* Ti8Fe3Ag (P4/mmm): r2SCAN meta-GGA formation energy -0.09 eV/atom